Calculated properties

Co₂ZrGe in Immm, No. 71
functional: HISS
electronic DOS in a window of about ±0.4 eV centered on the Fermi energy: 0.273 states/eV per atom
near-EF spin polarization: -40.92 %
highest spin moment of any atom: 1.503 μ_B

Ca2Cd3ZnO6 in C2
functional: PBEsol
remark: without LO-TO splitting
maximum zone-center phonon frequency (no LO-TO splitting): 589 cm⁻¹